Calculated properties

With harmonic transition-state theory on r2SCAN+rVV10//rev-vdW-DF2, we obtain for the reaction CH3CH2I* → CH2CH2I* + H* on Rh(111) precovered with 9.9 F per nm² (1.01 nm² cell) (remark: the same calculation in rev-vdW-DF2 missed its lab check on clean surfaces' barriers; the barrier may be too high, as the path starts above the reactants' lowest state; any barrier to entering the layer is left out; the slab's lower magnetic state isn't used) a log10 of the reaction probability per collision from the gas (300 °C, if the layer doesn't block it) of 0.0. With harmonic transition-state theory on RPBE//rev-vdW-DF2, we obtain for the reaction RuCl2(CO)3* → RuCl(CO)3* + Cl* on Ru/Si-terminated CsCl-type RuSi(110) precovered with 3.1 N(CH3)2 per nm² (0.97 nm² cell) (remark: the barrier may be too high, as the path starts above the reactants' lowest state; the surface itself rearranges; may be too fast, as any rise to the separated fragments isn't counted) a log10 of the reaction probability per collision from the gas (300 °C, if the layer doesn't block it) of -15.6. Calculations on the reaction Ru(acac)2(CO)2* → Ru(acac)2(CO)* + CO* on Ru(10-15) precovered with 8.9 H per nm² (1.69 nm² cell, acac: acetylacetonate) with harmonic transition-state theory on r2SCAN+rVV10//rev-vdW-DF2 (remark: the same calculation in rev-vdW-DF2 missed its lab check on clean surfaces' barriers; any barrier to entering the layer is left out; may be too fast, as any rise to the separated fragments isn't counted) yield a log10 of the reaction probability per collision from the gas (300 °C, if the layer doesn't block it) of 0.0. Calculations on the elementary step SiCl4* → SiCl3* + Cl* on the Si termination of Mo3Si(110) at 11.8 nm⁻² N precoverage (surface cell area 1.35 nm²) with harmonic transition-state theory on RPBE//rev-vdW-DF2 (remark: the layer has a lower arrangement that the search missed; the surface itself rearranges; counts from the reactant's rearranged layer; may include a further rebuilding of the surface) yield a log10 of the reaction probability per collision from the gas (300 °C, if the layer doesn't block it) of -12.6. With harmonic transition-state theory on rev-vdW-DF2, we obtain for the surface reaction SiH4_ad → SiH3_ad + H_ad on Si-terminated WSi2(112) (tetragonal phase) in the presence of 14.5 coadsorbed O per nm² (surface cell area 1.24 nm²) (remark: this method missed its lab check on clean surfaces' barriers; the layer has a lower arrangement that the search missed; the barrier may be too high, as the path starts above the reactants' lowest state; the surface itself rearranges; the layer rearranges into a higher form than its reference, and a lower one may exist; may include a further rebuilding of the surface) a log10 of the reaction probability per collision from the gas (300 °C, if the layer doesn't block it) of -19.1. Calculations on the reaction Ir(acac)(CO)2* → Ir(CO)2* + acac* on Ir(211) precovered with 7.7 O per nm² (1.82 nm² cell, acac: acetylacetonate) with harmonic transition-state theory on r2SCAN+rVV10//rev-vdW-DF2 (remark: the same calculation in rev-vdW-DF2 missed its lab check on clean surfaces' barriers; may be too fast, as any rise to the separated fragments isn't counted) yield a log10 of the reaction probability per collision from the gas (300 °C, if the layer doesn't block it) of 0.0. With harmonic transition-state theory on rev-vdW-DF2, we obtain for H loss from adsorbed AlH(CH3)2 to give Al(CH3)2* and H* on the Al/Ni termination of NiAl(110) after preadsorption of 7.5 Cl atoms nm⁻² (surface cell area 0.94 nm²) (remark: this method missed its lab check on clean surfaces' barriers; the saddle has no imaginary mode on a rigid slab; the saddle is mainly another motion than the bond's breaking) a log10 of the reaction probability per collision from the gas (300 °C, if the layer doesn't block it) of 0.0. Calculations on the reaction Si2H6* → 2 SiH3* on Si-terminated C54-TiSi2(111) precovered with 15.4 F per nm² (surface cell area 1.36 nm²) with harmonic transition-state theory on r2SCAN+rVV10//rev-vdW-DF2 (remark: the same calculation in rev-vdW-DF2 missed its lab check on clean surfaces' barriers; the layer has a lower arrangement that the search missed; the surface itself rearranges; counts from the reactant's rearranged layer; the top may be too high, as its layer is in a higher form than the reactant's; may include a further rebuilding of the surface; only an estimate, as no saddle converged) yield a log10 of the reaction probability per collision from the gas (300 °C, if the layer doesn't block it) of -26.7. Calculations on the reaction Co(iPr-dad)2* → Co(CH3CH(CH3)NCHCNCH(CH3)CH3)(iPr-dad)* + H* on Co/Si-terminated CoSi(100) precovered with 10.2 H per nm² (1.56 nm² cell, iPr-dad: 1,4-diisopropyl-1,4-diazabutadiene) with harmonic transition-state theory on rev-vdW-DF2 (remark: this method missed its lab check on clean surfaces' barriers; any barrier to entering the layer is left out; may be too fast, as any rise to the separated fragments isn't counted) yield a log10 of the reaction probability per collision from the gas (300 °C, if the layer doesn't block it) of -9.2. With harmonic transition-state theory on optB88-vdW//rev-vdW-DF2, we obtain for the reaction Ni(acac)2* → Ni(CH3C(O)CHC(CH2)O)(acac)* + H* on Ni/Si-terminated NiSi(111) precovered with 5.2 Cl per nm² (1.54 nm² cell, acac: acetylacetonate) (remark: the same calculation in rev-vdW-DF2 missed its lab check on clean surfaces' barriers; the layer rearranges into a higher form than its reference, and a lower one may exist; the search may have missed a lower arrangement of the layer; any barrier to entering the layer is left out; may be too fast, as any rise to the separated fragments isn't counted) a log10 of the reaction probability per collision from the gas (300 °C, if the layer doesn't block it) of -6.6. Calculations on dissociation of adsorbed Si2Cl6 into SiCl2SiCl3* and Cl* on Si-terminated NbSi2(10-12) bearing 3.9 CH3O per nm² (surface cell area 1.53 nm²) with harmonic transition-state theory on RPBE//rev-vdW-DF2 (remark: the layer rearranges into a higher form than its reference, and a lower one may exist; any barrier to entering the layer is left out; may be too fast, as any rise to the separated fragments isn't counted) yield a log10 of the reaction probability per collision from the gas (300 °C, if the layer doesn't block it) of -18.8. Calculations on the reaction AlH3(N(CH3)3)* → AlH3* + N(CH3)3* on Al-terminated θ-CuAl2(001) precovered with 21.9 Cu per nm² (surface cell area 1.46 nm²) with harmonic transition-state theory on RPBE//rev-vdW-DF2 (remark: the layer has a lower arrangement that the search missed; the surface itself rearranges; counts from the reactant's rearranged layer; the layer is metastable; may be too fast, as any rise to the separated fragments isn't counted) yield a log10 of the reaction probability per collision from the gas (300 °C) of 0.0.